Computed values

We ran r²SCAN on KSc3In2Se6 in Cmcm and found that its formation energy is -1.54 eV/atom.

We ran HSE on Lu2MnRhO6 in P-1 and found that its formation energy is -2.55 eV/atom.

When the SmZnAsO (102) surface in P4/nmm is calculated with the study of adsorption in HSE06+D4 (starting from r2SCAN's structures), the adsorption energy of CO by HSE06+D4 is -0.47 eV.

When Sm6MoO12 in R-3 is calculated with HSE (remark: 4f levels left out), the calculated band gap is 3.70 eV.